First-principles data

| Formula | Space group | Case | Theory | Result |
|---|---|---|---|---|
| Sc$_2$Se(100) surface | Pnma, No. 62 | 10.8 Å film | HSE12 | calculated bandgap 0.0 eV |
| β-GaS | P6$_3$/mmc, No. 194 | Zn$_{\mathrm{S}}$, 1 in 16 | r2SCAN+rVV10 | substitution energy 3.9 eV |
| Sc6Ge2PTe3 | C2/m | (010) surface, 11.8 Å film | DFT-LDA | electron work function 4.2 eV |
| ZrSnS$_2$Se$_2$ | C2/m, No. 12 | two-dimensional (2D) nanosheet, 3 layers | HSE06+D3 | ionization potential (IP) 6.7 eV |